DFT results

RbOH (Cmc2<sub>1</sub>) by diffusion Monte Carlo on cohesion (with LDA's fixed nodes, against r²SCAN) => ΔE<sub>coh</sub> (DMC − DFT) 0.02 eV/atom